| crystal | space group | case | method | remark | result |
|---|---|---|---|---|---|
| Zn-doped layered hexagonal BeO (8.33% of cation sites, layers held flat) | - | fully relaxed Be44Zn4O48 supercell, one special quasi-random structure | r2SCAN+rVV10 | - | Be effective coordination number 3.0; d_mean(Be), bond length 1.560 Å; Zn effective coordination number 3.1; d_mean(Zn), bond length 1.841 Å; O effective coordination number 2.8; d_mean(O), bond length 1.563 Å |
| a parallel bilayer of GaSe-type AlS on PtS2 sliding from AbC AbbA to AbC BccB stacking | - | sites lettered from the bottom, anions in capitals, strained to a common lattice | r2SCAN+rVV10 | not checked against measurements | interlayer sliding barrier for sliding away from AbC BccB stacking 14.47 meV per unit cell; sliding barrier per area (out of AbC BccB stacking) 1.332 meV/Å²; sliding barrier out of AbC AbbA stacking 14.12 meV per unit cell; peak interlayer shear stress (out of AbC BccB stacking) 316 MPa |
| HCHO/Ru(0001) precovered with tmm at a density of 2.9 nm⁻² | - | 1.02 nm² cell, tmm: trimethylenemethane | rev-vdW-DF2 | - | adsorbate net charge from Bader charge analysis -0.67 e; adsorbate-induced work function change 0.15 eV; highest adsorbate normal-mode frequency (harmonic approximation) 2868 cm^-1 |
| reaction AlH2(Cp)* → AlH2* + (Cp)* on Al/Cu-terminated η2-CuAl(001) (axes b < c < a) | - | - | harmonic transition-state theory on RPBE//rev-vdW-DF2 | the saddle has no imaginary mode on a rigid slab | 200 °C forward rate constant, log10(k/s⁻¹) 5.6; 300 °C forward rate constant, log10(k/s⁻¹) 6.8; 400 °C forward rate constant, log10(k/s⁻¹) 7.6; log10 of the backward rate constant in site⁻¹ s⁻¹ at 300 °C and unit coverages 7.7; log10 of the reactive sticking coefficient at 300 °C -0.3 |
| W5Si3 | I4/mcm, tetragonal | W5Si3-type phase, under pure shear stress on (010) along [001] | PBEsol | the same calculation in r2SCAN missed its lab check | ideal shear strength τ_max (first peak of true stress vs. strain) 17.4 GPa |
| initially bare MgO(100) with 5.7 × 10¹⁴ O cm⁻² replaced by S | - | cell area 1.41 nm² | r2SCAN+rVV10 | a rebuilt layer, which a real surface needn't reach | highest occupied energy level in the top half of the slab with respect to vacuum -6.31 eV; lowest empty level of the top half of the slab, measured from vacuum -2.31 eV |
| hexagonal La2O3 | - | Si(La), charge 0, spin 1/2, about Cs symmetry, nucleus: La with 7 O at 2.33 to 2.76 Å, 3.86 Å from the atom with the most spin, mean of 2 alike | PBEsol on HSE06 geometries | hardly checked against measurements for such a metal; this charge is never the stable one; probably depends on the cell's size; the orbital term is left out, and may be large; the isotropic part lacks core polarization | isotropic HFCC for lanthanum-139 24.8 MHz; anisotropic ¹³⁹La hyperfine coupling constant b (A∥ = a + 2b) -0.38 MHz |
| hexagonal GaN | - | F(i)-Mn(Ga) pair, charge +1, spin 1, about Cs symmetry, nucleus: Ga with 4 N at 1.93 to 1.98 Å, 3.23 Å from the atom with the most spin, mean of 2 alike | HSE06 | may be spin-contaminated; the isotropic part lacks core polarization | ⁶⁹Ga isotropic hyperfine coupling 36.5 MHz; Ga-69 dipolar hyperfine constant A_dip (A∥ = A_iso + 2A_dip) 0.87 MHz |
| a-InGaZnO (In:Ga:Zn = 2:3:1) | - | In atom (bonded to 5 O; 3.24 Å from the defect) at an O vacancy holding one H (charge -1; as H on metal; the missing O was bonded to 1 In, 1 Ga and 1 Zn; nearest metals In at 1.8 Å, Zn at 2.1 Å, Ga at 2.3 Å, In at 3.2 Å and In at 3.3 Å) | LAK on r2SCAN geometries | such values missed their lab check, which had only other elements; a learned potential made the glass; it may ionize in a larger cell; metals trap two of the electrons, and in HSE06 such forms are almost never as stable as charge +1; includes a lasting rearrangement of the glass | ¹¹⁵In NMR quadrupolar coupling parameter C_Q 137 MHz |
| amorphous SiO2 with a surface OH concentration of 4.1 × 10¹⁴ cm⁻² | - | etch step (*O)3SiF + HF(g) + HF(g) → (*O)2SiF2 + *OH + HF(g) (HF breaking the Si-O back bond, with a second HF as the proton's relay), initial first coordination shell of one Si: F at 1.59 Å and O at 1.60, 1.62, 1.63 Å, in-plane cell area 1.45 nm² | rev-vdW-DF2//r2SCAN+rVV10 | not checked against measurements; one patch of a glass that a learned potential made; one site of one small amorphous model; the reference surface relaxed to a lower form; the surface is metastable, as it has a lower form | E_coads of both molecules before reaction (negative if bound) -1.17 eV; net reaction energy including product desorption, relative to the separated reactants -1.02 eV; energy of reaction at the most favorable site found, from isolated reactants to desorbed products -1.52 eV; reaction energy with products still adsorbed, relative to the separated reactants -1.45 eV |
| missing oxygen atom in amorphous In-Hf-Zn oxide with In, Hf and Zn in the atomic ratio 3:1:2 | - | site-averaged | DD-PBE0 + transition-state theory with r2SCAN prefactors | a learned potential made the glass; not checked against measurements; leaves out hops that are too fast for the theory, which lowers the mean | log₁₀ Γv (Γv in s⁻¹), minimum-barrier vacancy hop, charge +2, T = 250 °C 7.4; log₁₀ Γv (Γv in s⁻¹), minimum-barrier vacancy hop, charge +2, T = 400 °C 8.6 |
| aqueous-phase attack of the H2PO4⁻ ion that cleaves the Si–N bond of Si(NH2)(OH)2-NHSiH3 (a cluster representing silicon nitride) | - | 3 additional explicit H₂O, etchant at 1 mol L⁻¹, associative reaction path | PBE0-D3(BJ)/SMD//B3LYP-D4 | this method missed its lab check | free energy of the product complex with respect to the isolated reactants at 25 °C -30.6 kJ mol⁻¹ |
| monoclinic ZrO2 | - | C(i), spin magnetic moments of 1 and 0 μB in charge states +3 and +2, respectively, metastable in charge state +2 | HSE06 | one charge is never the lowest (negative U); such values missed their lab check | PL FWHM (0 K, electron capture, initial charge +3) 0.62 eV |
| amorphous form of Ga2O3 | - | O atom (bonded to 3 Ga; 2.77 Å from the defect) at an O vacancy holding one H (charge -1; as H on metal; the missing O was bonded to 3 Ga; nearest metals Ga at 1.6 Å, Ga at 1.9 Å, Ga at 2.1 Å, Ga at 3.2 Å and Ga at 3.4 Å) | r2SCAN | not checked against measurements; a learned potential made the glass; metals trap two of the electrons; without the cell's charged background, about 0.2 eV higher per unit of positive charge; with the core hole its sign may differ | initial-state contribution to the O 1s binding energy shift from the average over O atoms in the defect-free film 0.25 eV; initial-state ΔBE(O 1s) vs. the same atom without the defect -0.13 eV |
| Si impurity in the bcc-W Σ3(110) twist GB | - | solute swapped for a W atom 3.5 Å from the plane of the boundary, one per 0.85 nm² of boundary area | r2SCAN | this method missed its lab check | energy change on moving the solute from a substitutional site in bulk W to the segregation site 0.07 eV |
| α-Al2O3 | - | Y(Al)-F(O) pair, charge 0, spin 1/2, about C1 symmetry, nucleus: O with 3 Al at 1.77 to 1.91 Å and 1 Y at 2.22 Å, 2.22 Å from the atom with the most spin | DD-PBE0 on HSE06 geometries | this charge is never the stable one | ¹⁷O A_iso -57.5 MHz; ¹⁷O dipolar hyperfine coupling T (A∥ = a_iso + 2T) -8.00 MHz; e²qQ/h for ¹⁷O 2.71 MHz; spin-up minus spin-down electron count in the atom's Voronoi cell 0.070 electrons |
| ordered Hf0.5Zr0.5O2 | Pc, monoclinic | N(O)-Al(Zr) pair, polar orthorhombic phase, Hf and Zr in alternate (001) planes, charge +3, spin 1/2, on the O site with 1 Hf and 2 Zr at a mean 2.11 Å, about C1 symmetry, nucleus: O with 1 Al at 1.90 Å, 1 Zr at 2.16 Å and 2 Hf at 2.22 to 2.27 Å, 2.59 Å from the atom with the most spin | r2SCAN on HSE06 geometries | - | e²qQ/h for ¹⁷O -2.02 MHz; spin-up minus spin-down electron count in the atom's Voronoi cell 0.012 electrons |
| reaction Ru(Me-amd)2* + H* → Ru(Me-amd)* + HMe-amd* on Al/Ru-terminated RuAl(110) | - | HMe-amd: N,N'-dimethylacetamidine, Me-amd: N,N'-dimethylacetamidinate | optB88-vdW//rev-vdW-DF2 | the same calculation in rev-vdW-DF2 missed its lab check; the saddle is only one stage's, and another may be higher; the barrier may be far too high, as the path may not begin at the reactant's lowest pose; DFT didn't follow the whole path | ΔE‡ from the separately adsorbed reactants 2.37 eV |
| OH⁻ attack on a MoO2(OH)-OMoO2OH cluster representing MoO3 with Mo–O bond rupture in aqueous medium | - | hydrolytic pathway, 1 M etchant, 6 added explicit waters | PBE0-D3(BJ)/SMD//B3LYP-D4 | this method missed its lab check; the metal has fewer neighbors than in many solids, so may react far more easily than its film; the metal may hold too few waters; ωB97M-V's barriers on metals are below measured ones; forms with a further bridge, which can be much lower, were left out | overall free-energy barrier ΔG‡ (25 °C, largest climb from the reactants or any earlier minimum) 21.9 kJ mol⁻¹; log10(k_Eyring/s⁻¹) per bond at 25 °C with 1 mol/L etchant 9.0 |
| gas-phase protolysis NbH3Cp2 + HCl → NbH2Cp2Cl + H2 | - | - | r2SCAN-D4//ωB97X-D3(BJ) | the same calculation in ωB97M-V missed its lab check on activation energies | singlet TS enthalpy relative to isolated reactants (T = 298 K) 59.2 kJ mol⁻¹ |
| short-circuited TiN(111)/Hf0.5Zr0.5O2(001)/TiN(111) capacitor with a polar Pca2_1 film and Ti-terminated electrodes | - | 8 cation planes thick, ordered alloy, rock-salt TiN strained to fit the film, abrupt single-domain model, polarization counted from cubic fluorite, with Y in place of all the outermost cations and 1/2 O removed for each outermost cation at its top interface, polarized toward the top interface, at the interface that the polarization points away from | r2SCAN+rVV10 | not checked against measurements | Hf(film)–Ti(electrode) contacts per unit interface area 12.6 per nm²; smallest interatomic separation between film-side Hf and electrode-side Ti 2.93 Å; average contact length d_avg from hafnium in the film to titanium in the electrode 3.40 Å |
| amorphous Ga-Zn oxide (Ga:Zn = 1:1) | - | O atom (bonded to 1 Ga and 2 Zn; 3.97 Å from the defect) at interstitial H (charge +1; as a hydroxyl; nearest metals Zn at 2.4 Å, Ga at 2.4 Å, Zn at 2.4 Å, Ga at 2.6 Å and Zn at 3.0 Å) | r2SCAN | not checked against measurements; a learned potential made the glass; without the cell's charged background, about 0.2 eV higher per unit of positive charge; with the core hole its sign may differ | initial-state contribution to the O 1s binding energy shift from the average over O atoms in the defect-free film -0.23 eV; initial-state ΔBE(O 1s) vs. the same atom without the defect 0.16 eV |
| amorphous gallium zinc oxide with an atomic Ga:Zn ratio of 1:5 | - | O atom (bonded to 4 Zn; 2.59 Å from the defect) at an O vacancy with one H 2.3 Å away (charge -1; as H on metal; the missing O was bonded to 1 Ga and 3 Zn; the metals nearest to the vacant site are Zn at 1.3 Å, Ga at 1.5 Å, Zn at 2.0 Å, Zn at 2.4 Å and Zn at 3.5 Å) | LAK on r2SCAN geometries | such values missed their lab check; a learned potential made the glass; metals trap two of the electrons, and in HSE06 such forms are almost never as stable as charge +1 | NQCC C_Q for ¹⁷O 2.81 MHz |
| amorphous Si3N4 with 4.3 NH2 and 4.3 NH per nm² | - | etch step (*N)3Si(NH2) + HCl(g) → (*N)2SiCl(NH2) + *NH (HCl breaking the Si-N back bond), at a site where one Si atom starts bonded to N at 1.73, N at 1.73, N at 1.79, N at 1.79 Å, 1.16 nm² cell | r2SCAN+rVV10 | its edge-sharing tetrahedra may be unusually reactive; one patch of a glass that a learned potential made; one site of one small amorphous model; the surface is metastable, as it has a lower form | ZPVE correction to ΔE_rxn (product relative to separated reactants) 0.16 eV |